Crystal	Symmetry	Case	Functional	Result
AlInN4Sc2(110)	P4mm, #99	11.1-Å-thick slab	rev-vdW-DF2	calculated band gap 0.80 eV
AsFeNi5	P4/mmm, #123	-	mBEEF	magnetization M 0.74 μB per atom